r2SCAN run on Y3GaO6 in Cmc21 finished: STH level depth = 1.88 eV, EST(h⁺) = 0.596 eV
r2SCAN+U run on orthorhombic zinc metavanadate in Pbcn, neutral vacant vanadium site, in the vanadium-rich limit finished: formation enthalpy = 10.78 eV
HSE06+D3 run on monoclinic HfSe2I2 in C2/m finished: net magnetization = 0.00 μB/atom
r2SCAN run on tetragonal Ti4MoTe4 in I4/m finished: ΔHf = -0.74 eV atom⁻¹
HSE06 run on Zn2InPN4 in I-4 finished: net magnetization = 0.00 μB/atom
r2SCAN run on rhombohedral Sc4Pd3In(01-18) surface in R-3m finished: specific surface energy = 1.24 J m⁻²
PBEsol run on orthorhombic Sr3In4Pb in Cmcm finished: ΔHf = -0.52 eV atom⁻¹
r2SCAN run on YCu5Al7 in Imm2, (001) surface finished: specific surface energy = 1.39 J m⁻²
spin-polarised G0W0 from r2SCAN (with r2SCAN+U's spin-orbit coupling added) run on FeIn(BO3)2 in R-3, start: r²SCAN finished: fundamental gap from one-shot GW on top of r2SCAN with SOC included = 3.86 eV, CBM spin splitting (G0W0+SOC, r²SCAN starting point) = 0.00 eV, energy of the lowest unoccupied d level above the conduction band minimum (G0W0 on r2SCAN, with SOC) = 0.00 eV
r2SCAN run on ilmenite-type LiNbO3 in R-3 finished: theoretical density = 4.41 g/cm³, formation energy with respect to competing phases = 31 meV atom⁻¹, energy of cohesion = 6.07 eV atom⁻¹ [measured: LiNbO3 (point group 3m, R3c): density = 4.7 g/cm³ (single crystal)]
r2SCAN run on orthorhombic BaGa2O3S(130) surface in Imm2 finished: specific surface energy = 1.06 J m⁻²
r2SCAN run on tetragonal NaAlTe2 in I4/mcm finished: atomic volume = 29.4 Å^3/atom
r2SCAN run on cubic Zr6Ru7Al16(311) surface in Fm-3m finished: specific surface energy = 2.04 J m⁻²
r2SCAN+rVV10 run on monoclinic silver fluorosilicate in C2/m finished: ΔHf = -2.49 eV atom⁻¹
RPBE run on TiAl3-type TaGa3(112) surface (remark: on (112), next to Ta) finished: dissociative chemisorption energy of H2O with fragments on neighbouring sites at the RPBE level = -0.59 eV
r2SCANh run on Zn15Ti16SnO48 in R3 (remark: the magnetic order is undecided) finished: net magnetization = 0.03 μB/atom
r2SCAN run on monoclinic MgHg2Te3 in Cc finished: theoretical density = 6.42 g/cm³, formation energy with respect to competing phases = 13 meV atom⁻¹, energy of cohesion = 2.05 eV atom⁻¹
r2SCAN run on hexagonal W5N6(11-24) surface in P6_3/mcm finished: vacuum work function = 4.25 eV
r2SCAN run on monoclinic thorium dicarbide finished: shear modulus = 53 GPa, Young's modulus of elasticity = 138 GPa
r2SCAN run on cubic ScZr3N in Pm-3m, interstitial Be atom finished: Eb of one added Be atom = -1.45 eV, partial atomic volume of a single added Be atom = 10.6 Å3, Δμ_tot of the cell upon incorporation of a single Be atom = 0.00 μ_B
r2SCAN run on orthorhombic Sc2Ge(101) surface in Pnma finished: ΔE_ads of undissociated NH3 at the r²SCAN level = -1.17 eV
r2SCAN run on orthorhombic VNiAl in Cmcm finished: net magnetization = 0.00 μB/atom
r2SCAN+rVV10 run on orthorhombic dipotassium selenate in Pnma finished: net magnetization = 0.00 μB/atom
HSE06 run on triclinic SrFe2(P2O7)2 in P-1 finished: highest magnetic moment on any atom = 4.09 μ_B, μ0M = 0.00 T, energy advantage of parallel spin alignment over the best alternative arrangement = -11 meV per magnetic atom